Calculations on cubic Zn<sub>7</sub>Ni (Fm-3m) with DFT (PBEsol) yield a density of 8.179 g/cm3, a mean nearest-neighbour (NN) spacing of 2.646 Å, a unit-cell parameter a of 7.485 Å and an average Zn-site bond length (12 nearest neighbors) of 2.646 Å.